Simulation summary

According to DFT-LDA, ordered AgBr0.25Cl0.75 (space group Pm-3m) has an enthalpy of mixing ΔH_mix from the Fm-3m end members AgCl and AgBr of 7.682 meV per atom.
According to DFT-LDA, ordered AgBr0.5Cl0.5 (space group P4/mmm) has an enthalpy of mixing ΔH_mix from the Fm-3m end members AgCl and AgBr of 9.678 meV per atom.
At the TPSS level, ordered AgBr0.75Cl0.25 (space group Pm-3m) (remark: doubtful: it includes the strain energy of another functional's geometry) shows an enthalpy of mixing ΔH_mix from the Fm-3m end members AgCl and AgBr of 4.069 meV per atom.